Calculated properties

With HSE06+D3, we obtain for C14H18Au2Cl4N2 (space group C2/m) a shortest Cl–X distance (X in the first shell) of 2.284 Å and a distance from Cl to its farthest first-shell neighbor of 2.687 Å.
Calculations on Cl6 Ga1 Ta2 (space group C2/m) with r2SCAN+rVV10 yield a shortest Cl–X distance (X in the first shell) of 2.487 Å and a distance from Cl to its farthest first-shell neighbor of 2.548 Å.
Calculations on AuCl3 (space group P21/c) with HSE06+D3 yield a shortest Cl–X distance (X in the first shell) of 2.241 Å and a distance from Cl to its farthest first-shell neighbor of 2.346 Å.